Calculated properties

diamond cubic Si, interstitial Na adjacent to an Au substitutional, charge +1, spin 1/2, about Cs symmetry, nucleus: Si with 4 Si at 2.33 to 2.36 Å, 2.33 Å from the atom with the most spin, mean of 2 alike by HSE (remark: the ground state is unsure; the isotropic part lacks core polarization) → ²⁹Si A-tensor principal component of least magnitude -1.39 MHz, ²⁹Si principal hyperfine coupling constant (intermediate in magnitude) -2.64 MHz, ²⁹Si HF tensor principal value Aii (largest in magnitude) -14.5 MHz
alpha-quartz O₂Si, interstitial Li adjacent to Sn incorporated on the Si sublattice, charge 0, spin 1/2, about C1 symmetry, nucleus: Si with 4 O at 1.59 to 1.62 Å, 3.22 Å from the atom with the most spin by HSE (remark: the isotropic part lacks core polarization) → ²⁹Si A-tensor principal component of least magnitude -4.24 MHz, ²⁹Si principal hyperfine coupling constant (intermediate in magnitude) -4.49 MHz, ²⁹Si HF tensor principal value Aii (largest in magnitude) -8.40 MHz
β-N₄Si₃ (P6₃/m), antisite Si on the N sublattice adjacent to antisite Si on the N sublattice, charge +1, spin 1/2, on the N site with 3 Si at a mean 1.73 Å and the N site with 3 Si at a mean 1.73 Å, about C3 symmetry, nucleus: Si with 4 Si at 2.20 to 2.43 Å, part of the defect and with the most spin by HSE (remark: this charge is never the stable one; the isotropic part lacks core polarization) → ²⁹Si A-tensor principal component of least magnitude 8.13 MHz, ²⁹Si principal hyperfine coupling constant (intermediate in magnitude) 8.13 MHz, ²⁹Si HF tensor principal value Aii (largest in magnitude) -126 MHz
4H-CSi (P6₃mc), interstitial C adjacent to S incorporated on the C sublattice, 4H polytype, charge +1, spin 1/2, on the hexagonal site of C, about C1 symmetry, nucleus: Si with 3 C at 1.80 to 1.85 Å and 1 S at 2.19 Å, 2.31 Å from the atom with the most spin by HSE (remark: the isotropic part lacks core polarization) → ²⁹Si A-tensor principal component of least magnitude -50.7 MHz, ²⁹Si principal hyperfine coupling constant (intermediate in magnitude) -53.3 MHz, ²⁹Si HF tensor principal value Aii (largest in magnitude) -68.2 MHz
HfO₄Si (I4₁/amd), O monovacancy adjacent to Ti incorporated on the Hf sublattice, charge -2, spin 1, about Cs symmetry, nucleus: Si with 3 O at 1.69 to 1.70 Å, 2.85 Å from the atom with the most spin by HSE (remark: the isotropic part lacks core polarization) → ²⁹Si A-tensor principal component of least magnitude 42.3 MHz, ²⁹Si principal hyperfine coupling constant (intermediate in magnitude) 43.9 MHz, ²⁹Si HF tensor principal value Aii (largest in magnitude) 48.4 MHz
sinoite (N₂OSi₂), Sc incorporated on the Si sublattice, charge 0, spin 1/2, about C1 symmetry, nucleus: Si with 1 O at 1.62 Å and 3 N at 1.71 to 1.75 Å, 1.75 Å from the atom with the most spin by HSE (remark: the isotropic part lacks core polarization) → ²⁹Si A-tensor principal component of least magnitude 26.6 MHz, ²⁹Si principal hyperfine coupling constant (intermediate in magnitude) 27.0 MHz, ²⁹Si HF tensor principal value Aii (largest in magnitude) 27.3 MHz
zinc-blende GeSi, Ag incorporated on the Si sublattice, an ordered alloy, charge -1, spin 1, about C3v symmetry, nucleus: Si with 4 Ge at 2.40 Å, 7.84 Å from the atom with the most spin, mean of 6 alike by HSE (remark: the ground state is unsure; the isotropic part lacks core polarization) → ²⁹Si A-tensor principal component of least magnitude -3.84 MHz, ²⁹Si principal hyperfine coupling constant (intermediate in magnitude) -3.97 MHz, ²⁹Si HF tensor principal value Aii (largest in magnitude) -7.37 MHz
ZrSiO4 (I41/amd), vacancy of O next to a vacancy of O, charge +1, spin 1/2, about C2v symmetry, nucleus: Si with 2 O at 1.65 Å, with the most spin by HSE (remark: the isotropic part lacks core polarization) → ²⁹Si A-tensor principal component of least magnitude -0.33 MHz, ²⁹Si principal hyperfine coupling constant (intermediate in magnitude) 95.2 MHz, ²⁹Si HF tensor principal value Aii (largest in magnitude) 104 MHz
cubic diamond (C), Si–vacancy pair, charge -1, spin 1/2, about C2h symmetry, nucleus: Si with 6 C at 1.95 to 1.98 Å, part of the defect, 1.98 Å from the atom with the most spin by HSE (remark: the isotropic part lacks core polarization) → ²⁹Si A-tensor principal component of least magnitude 80.9 MHz, ²⁹Si principal hyperfine coupling constant (intermediate in magnitude) 87.4 MHz, ²⁹Si HF tensor principal value Aii (largest in magnitude) 92.2 MHz